Simulation summary

Calculations on CsNaMg$_2$Sb$_2$ (#99) with PBEsol yield a formation energy of -0.53 eV/atom.
Calculations on ZnHOF (#160) (input geometry with Cm symmetry) with SOGGA11 yield an energy relative to the R3m structure of -0.07 meV/atom.
Calculations on H$_2$InI$_5$ (#1) with LDA yield a hole mass (harmonic mean over directions) of 0.884 m_e.
With rSCAN, we obtain for CaCu$_2$SiP (#107) a formation energy of -0.58 eV/atom.
With vdW-DF3-opt1, we obtain for In$_3$Ga$_2$Al$_2$Sb$_7$ (#119) a volume of 31.4 Å³/atom.
Calculations on Hg3Zn2Se2Te3 (Imm2) with PBEsol yield a shear modulus (Hill average) of 17.11 GPa, a Young's modulus (Hill average) of 45.99 GPa, a Poisson's ratio (Hill average) of 0.344, a longitudinal speed of sound in a polycrystal of 3.159 km/s, a transverse speed of sound in a polycrystal of 1.539 km/s and an elastic Debye temperature of 167.0 K.
Calculations on La$_6$TeS$_{12}$ (#148) with r²SCAN yield a lowest optical phonon at the zone centre (negative if imaginary) of 59.83 cm⁻¹.
With HSE06, we obtain for InAl5As6 (C222) a formation energy of -0.58 eV/atom.
With optB88-vdW, we obtain for W$_2$SnS$_4$Se$_2$ (#156) a density of states within about 0.2 eV of the Fermi level of 0.178 states/eV per atom.
With HSE12, we obtain for NiSc$_2$S$_4$ (#12) (remark: not the ground state) a magnetic moment of 0.00 μB/atom.
Measurements on unstrained BeO (P63mc) find a band gap of 10.6 eV. With PBE0, we obtain for wurtzite BeO (P63mc) (+1.5% biaxial strain in the (11-20) plane) a computed smallest direct gap of 9.969 eV.
Experiment gives SrO (NaCl structure, Fm-3m) a smallest direct gap of 5.79 eV (2 K, at X). Calculations on strontium oxide (#194) (P63/mmc before relaxation) with r²SCAN yield a computed smallest direct gap of 3.032 eV.